Compound  Symmetry  System  Method  Remark  Result
F-43m ZnS(110)/Pnma YScO3(100)  -  -  r2SCAN+rVV10 with HSE06 band edges  -  valence band lineup (ZnS measured from YScO3) 1.69 eV; conduction band lineup (ZnS measured from YScO3) -1.21 eV
Sr2Al2SiO7(001) surface  P-42_1m, no. 113  -  DFT (r2SCAN)  -  γ_surf 1.3 J/m^2
Im-3m Mo(110)/P-31m CaSb2O6(11-20) contact  -  -  r2SCAN+rVV10 with HSE06 band edges  this method failed a lab check: a barrier's change between two metals on one substrate  Schottky barrier height for electrons 0.430 eV; Schottky barrier height for holes 4.37 eV
1L-In2Se3-oct/1L-SnSe2  -  -  HSE06 with r2SCAN's spin-orbit shift  -  calculated energy gap of SnSe2 1.45 eV; calculated energy gap of In2Se3-oct 1.50 eV
Cmc21 Si2N2O(110) on P-3m1 SrMg2N2(10-11)  -  -  r2SCAN+rVV10 with HSE06 band edges  -  valence band lineup (Si2N2O measured from SrMg2N2) -0.835 eV; conduction band lineup (Si2N2O measured from SrMg2N2) 2.87 eV
W4Re  I4/mmm, no. 139  partner: MgO(001)  r2SCAN+rVV10  -  work of adhesion Wad on MgO(001) (r2SCAN+rVV10) 2.88 J/m^2
Fm-3m MgO(100)/R-3m LiRhO2(0001), fit 2  -  -  r2SCAN+rVV10 with HSE06 band edges  -  valence band lineup (MgO measured from LiRhO2) -1.77 eV; conduction band lineup (MgO measured from LiRhO2) 1.54 eV
LaSi2 on SiGe(001)  -  -  DFT (r2SCAN)  -  interface energy per unit area 0.755 J/m^2